Calculated properties

At the DFT-PBEsol level, Ge4As3P [I4mm] shows a DOS within ~0.4 eV of E<sub>F</sub> of 0.266 states/eV per atom, a highest phonon frequency at q = 0 for the cell used in the calculation of 309.8 cm^-1 and a ΔH<sub>mix</sub> relative to GeP (I4mm) and GeAs (I4mm) of 10.2 meV/atom. According to rVV10, rhombohedral CoRh<sub>3</sub>Se<sub>8</sub> [R-3m, no. 166] has a DOS within ~0.4 eV of E<sub>F</sub> of 0.795 states/eV per atom, an elastic constant C<sub>11</sub> of 90.55 GPa, an elastic constant C<sub>12</sub> of 56.44 GPa, an elastic constant C<sub>13</sub> of 27.71 GPa, an elastic constant C<sub>33</sub> of 68.59 GPa and an elastic constant C<sub>44</sub> of -2.22 GPa. According to AM05, orthorhombic LaPt<sub>2</sub>ZnAg [F222, no. 22] has a DOS within ~0.4 eV of E<sub>F</sub> of 0.439 states/eV per atom. According to DFT-PBEsol, tetragonal ordered FeNi<sub>2</sub>Mg<sub>0.5</sub>Hg<sub>0.5</sub>N [I4/mmm, no. 139] has a DOS within ~0.4 eV of E<sub>F</sub> of 0.885 states/eV per atom, a spin polarization P close to the Fermi level of -21.75 %, a Hill-averaged shear modulus G<sub>H</sub> of 81.46 GPa, an aggregate Young's modulus Y (VRH) of 214.0 GPa, a highest phonon frequency at q = 0 for the cell used in the calculation of 694.0 cm^-1 and a maximum spin magnetic moment on a single atom of 1.848 Bohr magnetons. At the optB86b-vdW level, monoclinic LuSbO<sub>2</sub> [C2/m, no. 12] shows a DOS within ~0.4 eV of E<sub>F</sub> of 0.187 states/eV per atom. According to DFT-r2SCAN, trigonal ordered TaMoS<sub>3.5</sub>Se<sub>0.5</sub> [P3m1, no. 156] has a DOS within ~0.4 eV of E<sub>F</sub> of 0.327 states/eV per atom. According to DFT-r2SCAN, tetragonal ordered Ba<sub>0.75</sub>Sr<sub>0.25</sub>InN [I4mm, no. 107] has a DOS within ~0.4 eV of E<sub>F</sub> of 0.206 states/eV per atom, a highest phonon frequency at q = 0 for the cell used in the calculation of 583.6 cm^-1 and a ΔH<sub>mix</sub> relative to SrInN (P4/nmm) and BaInN (P4/nmm) of 14.34 meV/atom. At the DFT-HSE06 level, monoclinic La<sub>2</sub>Y<sub>2</sub>GePTe<sub>2</sub> [P2/m, no. 10] shows a DOS within ~0.4 eV of E<sub>F</sub> of 0.261 states/eV per atom, a Hill-averaged shear modulus G<sub>H</sub> of 40.54 GPa, an aggregate Young's modulus Y (VRH) of 100.8 GPa, a highest phonon frequency at q = 0 for the cell used in the calculation of 266.8 cm^-1, a ΔH<sub>mix</sub> relative to La<sub>4</sub>GePTe<sub>2</sub> (P2/m) and Y<sub>4</sub>GePTe<sub>2</sub> (P2/m) of 27.48 meV/atom and a ν<sub>VRH</sub> of 0.243. At the DFT-r2SCAN level, Sn5GeSi2C2 [Cm] shows a DOS within ~0.4 eV of E<sub>F</sub> of 0.073 states/eV per atom, a highest phonon frequency at q = 0 for the cell used in the calculation of 604.4 cm^-1 and a ΔH<sub>mix</sub> relative to Sn<sub>5</sub>GeSi<sub>4</sub> (Imm2) and Sn<sub>5</sub>GeC<sub>4</sub> (Imm2) of 69.41 meV/atom. At the optB88-vdW level, trigonal NbMo<sub>3</sub>S<sub>4</sub>Se<sub>2</sub>Te<sub>2</sub> [P3m1, no. 156] shows a DOS within ~0.4 eV of E<sub>F</sub> of 0.399 states/eV per atom. At the DFT-r2SCAN level, cubic HfMn<sub>4</sub>Zn [F-43m, no. 216] shows a DOS within ~0.4 eV of E<sub>F</sub> of 1.135 states/eV per atom and a highest phonon frequency at q = 0 for the cell used in the calculation of 335.2 cm^-1. According to DFT (LDA), orthorhombic CrIr<sub>2</sub> [Fmmm, no. 69] has a DOS within ~0.4 eV of E<sub>F</sub> of 0.950 states/eV per atom. At the DFT-PBEsol level, monoclinic ZrAu<sub>2</sub>CuZn<sub>2</sub> [C2/m, no. 12] shows a DOS within ~0.4 eV of E<sub>F</sub> of 0.530 states/eV per atom. According to PBEsol+SOC, tetragonal RhCo<sub>2</sub>Al<sub>3</sub> [P4/mmm, no. 123] has a DOS within ~0.4 eV of E<sub>F</sub> of 0.423 states/eV per atom, a maximum spin magnetic moment on a single atom of 0.131 Bohr magnetons and a max. abs. orbital moment on a single atom of 0.006 Bohr magnetons. When MnAl (τ, P4/mmm) is measured, the ordered moment is 1.94 μB (for Mn). According to DFT-PBEsol, τ-MnAl [P4/mmm] has a DOS within ~0.4 eV of E<sub>F</sub> of 0.593 states/eV per atom, a spin polarization P close to the Fermi level of -39.56 % and a maximum spin magnetic moment on a single atom of 2.289 Bohr magnetons. According to DFT-r2SCAN, orthorhombic BaMg<sub>2</sub>Cu<sub>2</sub> [Fmmm, no. 69] has a DOS within ~0.4 eV of E<sub>F</sub> of 0.539 states/eV per atom.